First-principles data

At the TASK level, a single oxygen vacancy flanked by 2 N that substitute for 2 O, near the interface of amorphous HfO2 on amorphous In2O3 (0.6 Å into the amorphous In2O3 from interface 1) (remark: one site in one model; one charge is only metastable; the glass itself may hold the carrier; the defect moves or rebonds away from this site; a nearby site is lower; a lower state of another sort isn't counted; includes a wider rearrangement of the stack; an unsure charge correction; the same calculation in HSE06 missed its lab check) shows a (+4/+3) charge transition level above the VBM of amorphous In2O3 of -0.24 eV.